formula  theory  distance to the nearest Ir atom (at its lowest site) [Å]  height above the clean surface's outermost atom (at its lowest site) [Å]  Bader charge (at its lowest site) [e]  magnitude of its Hirshfeld spin moment (at its lowest site) [μB]
single Si adatom on the Ir(110) surface  DFT (PBEsol)  2.38  1.09  0.71  0.00